Calculations on O-site P in ZnGaInO4 [P2/m, No. 10] (Ga and Zn arranged in rows, defect charge 0, total spin 1/2, O position surrounded by 2 Ga and 2 Zn at an average distance of 2.03 Å, approximate point group Cs) with PBEsol on HSE06 geometries (remark: this charge is never the stable one) yield a total gallium spin population of 0.01 electrons, a total indium spin population of 0.01 electrons, a total oxygen spin population of 0.37 electrons, a total phosphorus spin population of 0.49 electrons and a total zinc spin population of 0.12 electrons.